First-principles data

r²SCAN+D4 run on Li2Tl2STe2Se (C2) (remark: doubtful: it includes the strain energy of another functional's geometry) finished: enthalpy of mixing ΔH_mix from the C2 end members Li2Tl2STe3 and Li2Tl2SSe3 = 5.198 meV/atom